{"formula": "vacancy-ordered double perovskite cesium hexabromostannate", "xc": "GGA-PBEsol", "volume per atom [Å3/atom]": 35.1}
{"formula": "monoclinic K4NiPdAs4", "sg": "#12", "xc": "GGA-PBEsol", "transverse sound velocity v_t of the polycrystalline aggregate [km/s]": 1.837, "θ_D^el [K]": 203.6}
{"formula": "rhombohedral Na4HgP2", "sg": "#166", "case": "Ge_P center, 1 out of 8", "xc": "r²SCAN", "lattice parameter along the a axis [angstrom]": 4.994, "length of lattice vector c [angstrom]": 25.76, "mean separation between the doped site and its nearest neighbour (NN) [angstrom]": 2.483, "ΔV/V (per-atom volumes) [%]": 1.506}
{"formula": "Cd3SSe2", "sg": "I-4m2", "case": "(100) surface, 4.3 Å film", "xc": "GGA-PBE", "electron affinity χ [eV]": 3.88}
{"formula": "ZrTi2N2O", "sg": "I4mm", "xc": "PBE+U", "DOS near E_F (about ±0.2 eV) [states/eV per atom]": 0.500}
{"formula": "In3Al2GaN6", "sg": "P31m", "case": "neutral Ga-on-Al antisite, 36-atom cell", "xc": "HSE06@PBE", "theoretical max. energy gap near E_F [eV]": 1.803, "theoretical energy of the lowest unoccupied state relative to the highest occupied state [eV]": 1.803}
{"formula": "rhombohedral InGaP2(11-20) surface", "sg": "#166", "case": "slab thickness = 5.7 Å", "xc": "GGA-PBE", "γ_surf [J/m²]": 0.67}
{"formula": "rhombohedral Sb", "sg": "R-3m", "case": "(0001) surface, 7.4 Å film", "xc": "GGA-PBEsol", "remark": "doubtful: the k-mesh, or the interpolation on it, may be too coarse", "work function [eV]": 4.37, "experiment": "Sb (rhombohedral, R-3m): work function 4.6 eV"}